Computed values

- FeBaSO6 (space group #149): SevenNet-l3i5 (machine-learned potential) shear modulus (VRH average) 33.60 GPa, E_Hill 90.20 GPa, elastic stiffness coefficient c11 169.8 GPa, elastic stiffness coefficient c12 99.36 GPa, elastic stiffness coefficient c13 55.57 GPa, elastic stiffness coefficient c33 123.5 GPa
- AlIn6AsSb6 (space group #44): PET-MAD-S 1.6 (machine-learned potential) shear modulus (VRH average) 22.13 GPa, E_Hill 57.15 GPa, highest zone-center phonon frequency of the computed cell 306.6 1/cm, Voigt-Reuss-Hill Poisson ratio ν_VRH 0.291, Vickers hardness HV from an empirical formula 3.341 GPa, longitudinal sound velocity vl (polycrystalline) 3.709 km/s
- AlIn2As3 (space group #164): PBEsol shear modulus (VRH average) 26.41 GPa, E_Hill 71.03 GPa, elastic stiffness coefficient c11 111.5 GPa, elastic stiffness coefficient c12 53.64 GPa, elastic stiffness coefficient c13 65.11 GPa, elastic stiffness coefficient c33 96.46 GPa
- Sn3CuAu4 (space group #25): PET-MAD-S 1.6 (machine-learned potential) shear modulus (VRH average) 13.68 GPa, E_Hill 38.95 GPa, Voigt-Reuss-Hill Poisson ratio ν_VRH 0.423, longitudinal sound velocity vl (polycrystalline) 2.970 km/s, aggregate shear-wave velocity VS 1.083 km/s, elastic Debye temperature θD 131.7 K
- IrAuS2 (space group #166): PET-OMat-S (machine-learned potential) shear modulus (VRH average) 35.31 GPa, E_Hill 95.97 GPa, elastic stiffness coefficient c11 155.2 GPa, elastic stiffness coefficient c12 63.11 GPa, elastic stiffness coefficient c13 88.40 GPa, elastic stiffness coefficient c33 286.0 GPa
- double perovskite CaHe2ZrF6: PET-MAD-S 1.6 (machine-learned potential) shear modulus (VRH average) 15.69 GPa, E_Hill 42.81 GPa, elastic stiffness coefficient c11 135.0 GPa, elastic stiffness coefficient c12 11.48 GPa, elastic stiffness coefficient c44 3.01 GPa, Voigt-Reuss-Hill Poisson ratio ν_VRH 0.364
- PbBe2S3 (space group #164): PET-MAD-S 1.6 (machine-learned potential) shear modulus (VRH average) 30.39 GPa, E_Hill 82.10 GPa, elastic stiffness coefficient c11 130.6 GPa, elastic stiffness coefficient c12 72.82 GPa, elastic stiffness coefficient c13 56.10 GPa, elastic stiffness coefficient c33 202.8 GPa
- AuKCsP (space group #11): PBEsol shear modulus (VRH average) 8.82 GPa, E_Hill 23.30 GPa, highest zone-center phonon frequency of the computed cell 310.8 1/cm, Voigt-Reuss-Hill Poisson ratio ν_VRH 0.321, longitudinal sound velocity vl (polycrystalline) 2.473 km/s, aggregate shear-wave velocity VS 1.271 km/s
- RhMnTiGe (space group #216): MACE-MPA-0 (machine-learned potential) shear modulus (VRH average) 78.61 GPa, E_Hill 204.7 GPa, elastic stiffness coefficient c11 238.3 GPa, elastic stiffness coefficient c12 139.1 GPa, elastic stiffness coefficient c44 107.1 GPa, Voigt-Reuss-Hill Poisson ratio ν_VRH 0.302
- NbAl5 (space group R-3c): PET-OMAD-S (machine-learned potential) shear modulus (VRH average) 81.49 GPa, E_Hill 192.6 GPa, elastic stiffness coefficient c11 181.3 GPa, elastic stiffness coefficient c12 37.12 GPa, elastic stiffness coefficient c13 62.71 GPa, elastic stiffness coefficient c33 234.4 GPa
- TiSiTa2C4 (space group #10): PET-MAD-S 1.6 (machine-learned potential) shear modulus (VRH average) 150.2 GPa, E_Hill 377.7 GPa, Voigt-Reuss-Hill Poisson ratio ν_VRH 0.258, longitudinal sound velocity vl (polycrystalline) 6.887 km/s, aggregate shear-wave velocity VS 3.935 km/s, elastic Debye temperature θD 596.4 K
- GaCu2Zn4 (space group #139): PET-OMat-S (machine-learned potential) shear modulus (VRH average) 19.57 GPa, E_Hill 54.08 GPa, elastic stiffness coefficient c11 77.86 GPa, elastic stiffness coefficient c12 73.16 GPa, elastic stiffness coefficient c13 71.82 GPa, elastic stiffness coefficient c33 105.3 GPa
- V3HfC4 (space group #25): PET-OMat-S (machine-learned potential) shear modulus (VRH average) 42.25 GPa, E_Hill 117.7 GPa, Voigt-Reuss-Hill Poisson ratio ν_VRH 0.393, longitudinal sound velocity vl (polycrystalline) 6.157 km/s, aggregate shear-wave velocity VS 2.586 km/s, elastic Debye temperature θD 375.5 K
- Sn3S5Te (space group #157): r²SCAN+D3(BJ) shear modulus (VRH average) 19.97 GPa, E_Hill 49.57 GPa, Voigt-Reuss-Hill Poisson ratio ν_VRH 0.241
- Ga2AlInSb4 (space group #38): LDA shear modulus (VRH average) 29.63 GPa, E_Hill 75.00 GPa, Voigt-Reuss-Hill Poisson ratio ν_VRH 0.265, Vickers hardness HV from an empirical formula 4.475 GPa, longitudinal sound velocity vl (polycrystalline) 4.135 km/s
- GaBNAs (space group #187): SevenNet-0+D3(BJ) (machine-learned potential) (remark: doubtful: it relaxed to a cell whose proportions differ from the given one's by over 8%) shear modulus (VRH average) 26.95 GPa, E_Hill 72.35 GPa, elastic stiffness coefficient c11 301.1 GPa, elastic stiffness coefficient c12 162.1 GPa, elastic stiffness coefficient c13 24.39 GPa, elastic stiffness coefficient c33 35.95 GPa
- Zn3Sr2Ge (space group #166): SevenNet-l3i5 (machine-learned potential) (remark: doubtful: it relaxed to a cell whose proportions differ from the given one's by over 8%) shear modulus (VRH average) 16.09 GPa, E_Hill 41.99 GPa, elastic stiffness coefficient c11 71.53 GPa, elastic stiffness coefficient c12 34.34 GPa, elastic stiffness coefficient c13 28.28 GPa, elastic stiffness coefficient c33 32.59 GPa
- AcSBr (space group #129): PET-MAD-S 1.6 (machine-learned potential) shear modulus (VRH average) 16.78 GPa, E_Hill 45.52 GPa, elastic stiffness coefficient c11 76.21 GPa, elastic stiffness coefficient c12 52.36 GPa, elastic stiffness coefficient c13 31.04 GPa, elastic stiffness coefficient c33 93.50 GPa
- Pt9CoMn2 (space group #164): PET-OMat-S (machine-learned potential) (remark: not the ground state) shear modulus (VRH average) 73.33 GPa, E_Hill 196.7 GPa, elastic stiffness coefficient c11 323.5 GPa, elastic stiffness coefficient c12 158.8 GPa, elastic stiffness coefficient c13 140.2 GPa, elastic stiffness coefficient c33 336.2 GPa
- Ta10AgAu (space group C2/m): PET-OMat-S (machine-learned potential) shear modulus (VRH average) 56.44 GPa, E_Hill 153.9 GPa, highest zone-center phonon frequency of the computed cell 176.9 1/cm, excess enthalpy over a mechanical mixture of Cmmm Ta5Au and Cmmm Ta5Ag -0.629 meV atom⁻¹, Voigt-Reuss-Hill Poisson ratio ν_VRH 0.363, longitudinal sound velocity vl (polycrystalline) 4.030 km/s
- InCuSc (space group #194): SevenNet-l3i5 (machine-learned potential) shear modulus (VRH average) 26.28 GPa, E_Hill 71.23 GPa, Voigt-Reuss-Hill Poisson ratio ν_VRH 0.355, longitudinal sound velocity vl (polycrystalline) 4.220 km/s, aggregate shear-wave velocity VS 1.999 km/s, elastic Debye temperature θD 251.8 K
- AgRbS (space group #194): PBEsol shear modulus (VRH average) 20.28 GPa, E_Hill 51.46 GPa, elastic stiffness coefficient c11 90.11 GPa, elastic stiffness coefficient c12 41.97 GPa, elastic stiffness coefficient c13 15.34 GPa
- InMoTiC (space group #187): PET-OMAD-S (machine-learned potential) shear modulus (VRH average) 84.37 GPa, E_Hill 212.5 GPa, elastic stiffness coefficient c11 254.3 GPa, elastic stiffness coefficient c12 92.01 GPa, elastic stiffness coefficient c13 93.87 GPa, elastic stiffness coefficient c33 257.2 GPa
- MgLiRbS2 (space group #119): PET-OMAD-S (machine-learned potential) shear modulus (VRH average) 16.38 GPa, E_Hill 40.76 GPa, elastic stiffness coefficient c11 68.27 GPa, elastic stiffness coefficient c12 9.10 GPa, elastic stiffness coefficient c13 12.57 GPa, elastic stiffness coefficient c33 39.77 GPa